CdPoO₃ (space group R3c) by r2SCAN+rVV10 → formation enthalpy -1.2 eV atom⁻¹
K₂NiMnCl₆ (space group P4/mbm) by r2SCAN+U+rVV10 → energy above the lowest-energy combination of other phases 21 meV per atom